Simulation summary

Crystal	System	Functional	Remark	Result
otherwise hydrogen-terminated Si(001) 2x1 surface	reaction Si3H8(g) → SiH(SiH3)2* + H* (dissociative adsorption) at the two atoms of one dimer (bare Si and bare Si), 2.36 nm² surface cell	transition-state theory on RPBE//r2SCAN+rVV10	r2SCAN+rVV10 missed its lab check on barriers	common logarithm of the barrier-crossing frequency per free site, in s⁻¹, from the gas at 1 Torr and 400 °C -2.4; common logarithm of the barrier-crossing frequency per free site, in s⁻¹, from the gas at 1 Torr and 600 °C -1.6; common logarithm of the barrier-crossing frequency per free site, in s⁻¹, from the gas at 1 Torr and 800 °C -1.1; common logarithm of the barrier-crossing frequency per free site, in s⁻¹, from the gas at 1 Torr and 1000 °C -0.7
α-quartz SiO2(10-10) with 7.6 vicinal silanols per nm²	etch step (*O)3Si(OH) + HCl(g) → (*O)3SiCl + H2O(g) (HCl replacing OH), 1.31 nm² surface cell	transition-state theory on HSE06-D3(BJ)//r2SCAN+rVV10 with a CCSD(T) cluster correction	r2SCAN+rVV10 missed its lab check on barriers	log10 of the elementary-step rate per free surface site in s⁻¹ from the gas at p = 1 Torr and T = 25 °C -20.0; log10 of the elementary-step rate per free surface site in s⁻¹ from the gas at p = 1 Torr and T = 250 °C -10.6; log10 of the elementary-step rate per free surface site in s⁻¹ from the gas at p = 1 Torr and T = 600 °C -5.5; log10 of the rate constant in s⁻¹ for reaction from the adsorbed state at 25 °C -16.2; log10 of the rate constant in s⁻¹ for reaction from the adsorbed state at 250 °C -4.1; log10 of the rate constant in s⁻¹ for reaction from the adsorbed state at 600 °C 2.3